[HSE06 on r2SCAN+rVV10 geometries] NaCl-type MgO–BeO superlattice with (110) orientation, fully relaxed P21/m cell, repeat of 2 + 1 cation layers (remark: not checked against measurements): calculated band gap = 6.48 eV
[HSE06 hybrid DFT] lanthanum–germanium co-doped tetragonal ZrO₂ (P42/nmc), on 6.25% and 3.12% of cation sites respectively, with 1.56% of O sites vacant as compensation, σ = 0, single SQS configuration, Zr₂₉La₂GeO₆₃ (remark: not checked against measurements; the tetragonal cell is distorted, and is tetragonal only on average): calculated band gap (counting any defect levels) = 5.55 eV
[HSE06 hybrid DFT] monoclinic (P21/c) ZrO2 with Ca on 6.25% of the cation sites and compensating vacancies on 3.12% of the O sites, stress-free, one quasi-random Zr30Ca2O62 cell (remark: not checked against measurements): calculated band gap (counting any defect levels) = 5.02 eV
[HSE06 on r2SCAN+rVV10 geometries] antipolar Pbca phase of HfO₂ with La and Nb substituted on 12.5% and 12.5% of the cation sites, respectively, σ = 0, single SQS configuration, Hf₂₄La₄Nb₄O₆₄ (remark: not checked against measurements): calculated band gap (counting any defect levels) = 4.12 eV
[DFT-LDA] a parallel bilayer of PtS2 on GaS in AbbA CaB stacking, sites lettered from the bottom, anions in capitals, strained to a common lattice (remark: not checked against measurements): calculated band gap = 1.35 eV
[HSE06 on r2SCAN+rVV10 geometries] Ca,O-codoped wurtzite Al₀.₆₇Sc₀.₃₃N with 4.17% of the cation sites occupied by Ca and 4.17% of the anion sites by O, zero stress, single Al₃₀Sc₁₆Ca₂N₄₆O₂ SQS, homogeneous polarization switching via the nonpolar h-BN-like phase: calculated band gap (at the transition state) = 2.85 eV
[HSE06 hybrid DFT] polar orthorhombic (Pca21) HfO2 with Y on 12.5% of the cation sites and compensating vacancies on 3.12% of the O sites, with the dopants filling adjacent cation planes in turn, normal to the polar phase's a axis, stress-free, Hf28Y4O62 cell (remark: not checked against measurements): calculated band gap (counting any defect levels) = 5.57 eV
[r2SCAN+rVV10] cell of 16 MgO formula units in the NaCl structure with 2 Be substituting for Mg, (111)-oriented film epitaxially constrained to the VN lattice, one special quasirandom structure, space group P1 (remark: not checked against measurements): calculated band gap = 5.76 eV
[DFT (PBEsol)] LaScO₃ perovskite, (110) film, +2% biaxial epitaxial strain, Pnma (remark: not checked against measurements): calculated band gap = 3.96 eV
[DFT (PBEsol)] polar orthorhombic (Pca21) HfO₂ with Sr on 3.12% of the cation sites and compensating vacancies on 1.56% of the O sites, on a (001) polar-phase template at +3% epitaxial strain, in its own energetically favored orientation, one Hf₃₁SrO₆₃ quasirandom configuration (remark: not checked against measurements): calculated band gap (counting any defect levels) = 3.75 eV
[HSE06 on r2SCAN+rVV10 geometries] polar orthorhombic (Pca21) Hf₀.₅Zr₀.₅O₂ with Al on 6.25% of the cation sites and compensating vacancies on 1.56% of the O sites, on a (001) polar-phase template at +2% epitaxial strain, in its own energetically favored orientation, one Hf₁₅Zr₁₅Al₂O₆₃ quasirandom configuration (remark: not checked against measurements): calculated band gap (counting any defect levels) = 5.09 eV
[DFT (PBEsol)] tetragonal (P42/nmc) Hf0.5Zr0.5O2 with Sc on 6.25% of the cation sites and compensating vacancies on 1.56% of the O sites, clamped to the polar phase's (001) plane at -3% biaxial strain, in its own lowest orientation, one quasi-random Hf15Zr15Sc2O63 cell (remark: not checked against measurements): calculated band gap (counting any defect levels) = 3.92 eV